Simulation summary

Crystal; System; Method; Remark; Result
amorphous In-Ga-Zn-O (In:Ga:Zn = 2:1:1); "9 non-hydroxyl O atoms (those within 4 Å of the defect) at interstitial H (charge -1; as a hydroxyl; nearest metals In at 2.6 Å, Zn at 2.6 Å, In at 2.6 Å, In at 2.6 Å and Zn at 2.7 Å)"; r2SCAN; "not checked against measurements; a learned potential made the glass; it may ionize in a larger cell; metals trap two of the electrons, and in HSE06 such forms are almost never as stable as charge +1; without the cell's charged background, about 0.2 eV higher per unit of positive charge"; mean O 1s ΔBE (initial state, same atoms, defective minus defect-free) -0.05 eV
a-InGaZnO4 at a low density of 5.53 g/cm³; "13 O atoms (those within 4 Å of the defect) at an O vacancy (charge +2; the missing O was bonded to 3 In and 1 Zn; nearest metals In at 2.2 Å, In at 2.4 Å, In at 2.8 Å, In at 3.3 Å and Zn at 3.5 Å)"; r2SCAN; "not checked against measurements; a learned potential made the glass; includes a lasting rearrangement of the glass; without the cell's charged background, about 0.2 eV higher per unit of positive charge"; mean O 1s ΔBE (initial state, same atoms, defective minus defect-free) 0.02 eV
amorphous In-Ga-Zn-O (In:Ga:Zn = 10:1:1); "11 non-hydroxyl O atoms (those within 4 Å of the defect) at interstitial H (charge -1; as a hydroxyl; nearest metals Zn at 2.5 Å, In at 2.6 Å, In at 2.7 Å, In at 3.4 Å and In at 3.6 Å)"; r2SCAN; "not checked against measurements; a learned potential made the glass; it may ionize in a larger cell; metals trap two of the electrons, and in HSE06 such forms are almost never as stable as charge +1; includes a lasting rearrangement of the glass; without the cell's charged background, about 0.2 eV higher per unit of positive charge"; mean O 1s ΔBE (initial state, same atoms, defective minus defect-free) -0.04 eV
amorphous In-Ga-Zn-O (In:Ga:Zn = 1:3:2); "17 non-hydroxyl O atoms (those within 4 Å of the defect) at an O vacancy holding two H (charge +2; as one H on metal and a hydroxyl; the missing O was bonded to 2 In, 1 Ga and 1 Zn; nearest metals Ga at 1.7 Å, In at 2.2 Å, Zn at 2.6 Å, In at 2.7 Å and Ga at 3.7 Å)"; r2SCAN; "not checked against measurements; a learned potential made the glass; without the cell's charged background, about 0.2 eV higher per unit of positive charge"; mean O 1s ΔBE (initial state, same atoms, defective minus defect-free) 0.21 eV
amorphous In-Ga-Zn-O (In:Ga:Zn = 1:2:1); "13 O atoms (those within 4 Å of the defect) at an O vacancy holding one H (charge +1; as H on metal; the missing O was bonded to 1 In, 1 Ga and 1 Zn; nearest metals Ga at 1.8 Å, In at 2.1 Å, Zn at 2.5 Å, Ga at 2.8 Å and Zn at 3.4 Å)"; r2SCAN; "not checked against measurements; a learned potential made the glass; without the cell's charged background, about 0.2 eV higher per unit of positive charge"; mean O 1s ΔBE (initial state, same atoms, defective minus defect-free) 0.19 eV
amorphous HfO2/amorphous In3GaZn2O8 heterostructure; model's 2 O atoms bonded to one Hf, one In and one Zn in the amorphous In3GaZn2O8 in a stack; PBEsol on HSE06 geometries; "atoms' shifts narrowly missed their lab check; one small model of the interface"; "mean initial-state O 1s BE shift vs. the mean line inside the a-In3GaZn2O8 -0.31 eV; min. initial-state O 1s CLS (vs. a-In3GaZn2O8 interior average) -0.43 eV; maximum O 1s binding-energy shift in the initial-state approximation, referenced to the mean in the amorphous In3GaZn2O8 interior -0.20 eV"
amorphous In-Ga-Zn-O (In:Ga:Zn = 1:1:2); "11 O atoms (those within 4 Å of the defect) at an O vacancy (charge +2; the missing O was bonded to 2 Ga and 1 Zn; nearest metals Zn at 1.9 Å, Ga at 2.2 Å, Zn at 2.5 Å, Zn at 2.6 Å and Ga at 2.9 Å)"; r2SCAN; "not checked against measurements; a learned potential made the glass; includes a lasting rearrangement of the glass; without the cell's charged background, about 0.2 eV higher per unit of positive charge"; mean O 1s ΔBE (initial state, same atoms, defective minus defect-free) 0.27 eV
amorphous In-Zn oxide (In:Zn = 1:1); "11 O atoms (those within 4 Å of the defect) at an O vacancy (charge 0; the missing O was bonded to 3 In and 1 Zn; nearest metals In at 2.0 Å, In at 2.4 Å, Zn at 2.6 Å, In at 2.8 Å and Zn at 3.4 Å)"; r2SCAN; "not checked against measurements; a learned potential made the glass"; mean O 1s ΔBE (initial state, same atoms, defective minus defect-free) -0.14 eV